Calculated properties

MgZr3Zn4 (116) [I4/mmm, No. 139]; r²SCAN; vacuum work function: 4.04 eV
MnCo7 [Fm-3m, No. 225]; r²SCAN; crystal density: 8.70 g cm⁻³; formation energy with respect to competing phases: 58 meV per atom; energy of cohesion: 4.54 eV atom⁻¹; N(EF): 0.69 per eV per atom
LiCo2Ni5 [Fmm2]; r2SCAN+DMFT at 600 K with a fixed double counting, paramagnetic; paramagnetic DMFT band gap: 0.0 eV; maximum root-mean-square z component of the instantaneous local moment in DMFT: 1.59 Bohr magnetons; largest PM-state long-lived site magnetic moment along one axis calculated with DMFT: 0.83 Bohr magnetons
TiRh [P4/mmm, No. 123]; r²SCAN (remark: the magnetic order is undecided); total magnetic moment per atom: 0.00 μB per atom
MnPdO4 [Cmmm]; r2SCAN+U; formation energy from the elements: -1.16 eV atom⁻¹
MgPt7 (110) [Fm-3m, No. 225]; r²SCAN; surface energy per unit area: 1.90 J/m²
beta-MoSi2 [P6222]; AFQMC on cohesion (with the RPA's size correction); cohesive energy from auxiliary-field quantum Monte Carlo: 5.93 eV atom⁻¹; fraction of the cohesive energy due to electron correlation: 72 %
Li5AsSe4Cl2 [Amm2, No. 38]; r2SCAN+rVV10; crystal density: 3.31 g cm⁻³; formation energy with respect to competing phases: 22 meV per atom; energy of cohesion: 3.30 eV atom⁻¹
HfNb2C3 [P-3m1, No. 164]; r²SCAN; bulk elastic modulus: 289 GPa
clinopyroxene CaMgSi2O6 (110); r²SCAN; surface energy per unit area: 1.06 J/m²
LiBeP [P4/nmm, No. 129]; r²SCAN; total magnetic moment per atom: 0.00 μB per atom
Fe2O3 [Ia-3]; r2SCAN+U; bulk elastic modulus: 202 GPa [experiment: Fe2O3 (hematite, R-3c): bulk modulus 206.6 GPa (298 K, adiabatic)]